{"formula": "YInAl₂N₄", "sg": "R3m", "xc": "PET-OMAD-S+D3(BJ) (machine-learned potential)", "elastic constant C44 [GPa]": 113.9, "Poisson's ratio (Hill average)": 0.234, "longitudinal speed of sound in a polycrystal [km/s]": 7.788, "transverse speed of sound in a polycrystal [km/s]": 4.591, "elastic Debye temperature [K]": 689.7}